DFT results

| Formula | Space group | Case | Theory | Remark | Result |
|---|---|---|---|---|---|
| ordered Sn₀.₅Si₀.₅O₂ | Cmmm, no. 65 | +0.75% (001) biaxial strain | PBEsol | - | calculated band gap 1.95 eV |
| monoclinic HfO₂ | - | [010] axis strained uniaxially by +3% | PBE | - | longest distance from O to its first shell of neighbours 2.285 Å; mean transverse strain -1.146 % |
| SrCu₂Sb₂ | P3̄m1, no. 164 | - | PBEsol+D3(BJ) | - | density of states within about 0.2 eV of the Fermi level 0.510 states/eV per atom |
| Zr3TiO8 | P4/mmm | - | PBE | doubtful | mean electron effective mass 2.00 electron masses |